junction between BaTiO3 and YSc0.5In0.5O3 (substrate: Ba0.5Sr0.5TiO3(001)) / a dielectric-dependent hybrid + spin-orbit coupling / VBO (BaTiO3 − YSc0.5In0.5O3): 0.498 eV / computed band gap of BaTiO3: 3.20 eV / computed band gap of YSc0.5In0.5O3: 6.50 eV
junction between AlGaN (75% Al) and AlGaN (81.25% Al) (substrate: GaN(0001)) / HSE06 + spin-orbit coupling (remark: this method failed a lab check: barrier for holes) / VBO (Al0.75Ga0.25N − Al0.8125Ga0.1875N): 0.0246 eV
junction between PbHfO3 and Sr0.5Pb0.5HfO3 (substrate: PbHfO3(001)) / a dielectric-dependent hybrid + spin-orbit coupling / VBO (PbHfO3 − Sr0.5Pb0.5HfO3): -0.0252 eV / computed band gap of PbHfO3: 3.48 eV / computed band gap of Sr0.5Pb0.5HfO3: 4.30 eV
junction between In0.1875Al0.25Ga0.5625N and GaN (substrate: GaN(0001)) / HSE06 + spin-orbit coupling (remark: this method failed a lab check: barrier for holes) / VBO (In0.1875Al0.25Ga0.5625N − GaN): -0.0301 eV
junction between Ba0.5Sr0.5TiO3 and NaTaO3 (substrate: K0.5Ag0.5TaO3(001)) / a dielectric-dependent hybrid + spin-orbit coupling / VBO (Ba0.5Sr0.5TiO3 − NaTaO3): 0.488 eV / computed band gap of Ba0.5Sr0.5TiO3: 3.28 eV / computed band gap of NaTaO3: 4.17 eV
junction between AgTaO3 and K0.5Na0.5SbO3 (substrate: GdScO3(001)) / a dielectric-dependent hybrid + spin-orbit coupling / VBO (AgTaO3 − K0.5Na0.5SbO3): 0.986 eV / computed band gap of AgTaO3: 3.28 eV / computed band gap of K0.5Na0.5SbO3: 2.19 eV
junction between GaN and AlGaN (56.25% Al) (substrate: GaN(10−10)) / HSE06 + spin-orbit coupling (remark: this method failed a lab check: barrier for holes) / VBO (GaN − Al0.5625Ga0.4375N): 0.341 eV
junction between β-AlGaO3 and β-(Al0.25Ga0.75)2O3 (substrate: β-Ga2O3(−201)) / a dielectric-dependent hybrid + spin-orbit coupling (remark: this method failed a lab check: barrier for holes) / VBO (β-AlGaO3 − β-(Al0.25Ga0.75)2O3): -0.153 eV
Ba0.5Pb0.5TiO3/SrSn0.25Ti0.75O3 on GdScO3(001) / a dielectric-dependent hybrid + spin-orbit coupling / VBO (Ba0.5Pb0.5TiO3 − SrSn0.25Ti0.75O3): 0.945 eV / computed band gap of Ba0.5Pb0.5TiO3: 2.55 eV / computed band gap of SrSn0.25Ti0.75O3: 3.75 eV
junction between β-(In0.125Ga0.875)2O3 and β-Al0.25In0.5Ga1.25O3 (substrate: β-(In0.125Ga0.875)2O3(010)) / a dielectric-dependent hybrid + spin-orbit coupling (remark: this method failed a lab check: barrier for holes) / VBO (β-(In0.125Ga0.875)2O3 − β-Al0.25In0.5Ga1.25O3): -0.142 eV
junction between AlGaN (18.75% Al) and In0.1875Al0.5Ga0.3125N (substrate: Al0.1875Ga0.8125N(0001)) / HSE06 + spin-orbit coupling (remark: this method failed a lab check: barrier for holes) / VBO (Al0.1875Ga0.8125N − In0.1875Al0.5Ga0.3125N): -0.0290 eV
junction between Ge and GaPSb (50% Sb) (substrate: GaAs(110)) / HSE06 + spin-orbit coupling / VBO (Ge − GaP0.5Sb0.5): 0.195 eV / computed band gap of Ge: 0.711 eV
K0.5Ag0.5Ta0.5Nb0.5O3/PbTiO3 on K0.5Ag0.5Ta0.5Nb0.5O3(001) / a dielectric-dependent hybrid + spin-orbit coupling / VBO (K0.5Ag0.5Ta0.5Nb0.5O3 − PbTiO3): -0.819 eV / computed band gap of K0.5Ag0.5Ta0.5Nb0.5O3: 3.11 eV / computed band gap of PbTiO3: 2.42 eV
junction between La0.5Y0.5Al0.25Sc0.75O3 and K0.5Ag0.5NbO3 (substrate: LaAl0.75Sc0.25O3(001)) / a dielectric-dependent hybrid + spin-orbit coupling / VBO (La0.5Y0.5Al0.25Sc0.75O3 − K0.5Ag0.5NbO3): -0.607 eV / computed band gap of La0.5Y0.5Al0.25Sc0.75O3: 6.42 eV / computed band gap of K0.5Ag0.5NbO3: 2.39 eV
junction between β-Al0.75In0.25GaO3 and β-Al1.25In0.25Ga0.5O3 (substrate: β-Ga2O3(−201)) / a dielectric-dependent hybrid + spin-orbit coupling (remark: this method failed a lab check: barrier for holes) / VBO (β-Al0.75In0.25GaO3 − β-Al1.25In0.25Ga0.5O3): 0.176 eV
PbHf0.25Sn0.75O3/BaZrO3 on PbHf0.25Sn0.75O3(001) / a dielectric-dependent hybrid + spin-orbit coupling / VBO (PbHf0.25Sn0.75O3 − BaZrO3): 0.894 eV / computed band gap of PbHf0.25Sn0.75O3: 3.80 eV / computed band gap of BaZrO3: 5.31 eV